{"formula": "Mg-doped GaAlAs₂ (P-4m2, 1.4×10²¹ cm⁻³, 12.5% of Ga sites substituted)", "case": "ordered alloy, neutral dopants in a periodic supercell, undoped r2SCAN lattice parameters, without SOC", "xc": "HSE06 on r2SCAN geometries", "remark": "not checked against measurements", "undoped-host Γ-valley offset EΓ − Ec [eV]": 0.049, "Gamma-valley energy shift with respect to the CB edge due to doping [eV]": 0.020, "energy of the conduction-band valley at fractional position 0.94 along the Γ→M line relative to the conduction-band minimum, undoped host [eV]": 0.254, "change upon doping in the energy offset from the CBM of the conduction valley at fractional position 0.94 on the path from Γ to M [eV]": -0.102}